First-principles data

diamond cubic Si, substitutional B atom paired with a substitutional In atom, charge -1, spin 1/2, about C3v symmetry, nucleus: Si with 1 B at 2.04 Å and 3 Si at 2.39 Å, 2.04 Å from the atom with the most spin, mean of 3 alike
functional: HSE
remark: the isotropic part lacks core polarization
weakest principal silicon-29 hyperfine coupling: 15.5 MHz
intermediate-magnitude principal value of the ²⁹Si hyperfine tensor: 18.0 MHz
largest-magnitude principal component of A(²⁹Si): 19.0 MHz